formula; system; method; remark; energy relative to the rutile phase [meV per formula unit]
anatase TiO2 with 2 In for Ti and 1 O vacancy in 16 formula units; lowest arrangement found, stress-free; r²SCAN+rVV10; "this method missed its lab check; the rutile cell can't hold a distortion that may lower it; these methods wrongly put other TiO2 phases below rutile"; 26.3
α-PbO2-type TiO2 with 4 Zn for Ti and 8 Sb for Ti in 12 formula units; lowest arrangement found, stress-free; r²SCAN+rVV10; "this method missed its lab check; these methods wrongly put other TiO2 phases below rutile; the α-PbO2-type cell's phonons weren't tested"; 161.9
anatase TiO₂ co-doped with 1 Lu and 1 Ta on Ti sites per 16 formula units; lowest arrangement found, stress-free; PBEsol; "the same calculation in r2SCAN+rVV10 missed its lab check; the rutile cell can't hold a distortion that may lower it; these methods wrongly put other TiO2 phases below rutile"; -54.0
anatase TiO₂ co-doped with 1 W on Ti and 2 N on O sites per 16 formula units; lowest arrangement found, stress-free; PBEsol; "the same calculation in r2SCAN+rVV10 missed its lab check; these methods wrongly put other TiO2 phases below rutile"; -59.4